Mg2Cd3STe4 (space group R3m), (11-20) surface, 4.5 Å film
functional: TM
electron affinity χ: 3.1 eV

MoWS3Se, Vac_Se⁰ in a sheet, cell size N_atoms = 36
functional: DFT-r2SCAN
remark: doubtful
electron affinity χ: 4.8 eV